Simulation summary

At the r²SCAN level, silicon on the hafnium site in polar orthorhombic hafnium oxide in No. 29 (remark: this charge state isn't settled) shows a d_min(Si–O), q = +4 of 1.70 angstrom, a Δr(Si) from the lattice site, q = +4 of 0.70 angstrom, a d_min(Si–O), q = +2 of 1.73 angstrom, a Δr(Si) from the lattice site, q = +2 of 0.38 angstrom, a d_min(Si–O), q = +1 of 1.79 angstrom and a Δr(Si) from the lattice site, q = +1 of 0.37 angstrom.

According to DD-RSH-CAM, Si on O's site in ZrO2 in P42/nmc (remark: this charge state isn't settled) has a d_min(Si–O), q = +6 of 1.72 angstrom, a Δr(Si) from the lattice site, q = +6 of 2.52 angstrom, a d_min(Si–O), q = +4 of 1.66 angstrom, a Δr(Si) from the lattice site, q = +4 of 1.85 angstrom, a d_min(Si–Zr), q = -2 of 2.45 angstrom and a Δr(Si) from the lattice site, q = -2 of 0.58 angstrom.

According to HSE06, Si on Zr's site in HfZrO4 in P21 (an ordered alloy) (remark: this charge state isn't settled) has a d_min(Si–O), q = +2 of 1.67 angstrom, a Δr(Si) from the lattice site, q = +2 of 0.24 angstrom, a d_min(Si–O), q = 0 of 1.73 angstrom, a Δr(Si) from the lattice site, q = 0 of 0.26 angstrom, a d_min(Si–O), q = -1 of 1.68 angstrom and a Δr(Si) from the lattice site, q = -1 of 0.60 angstrom.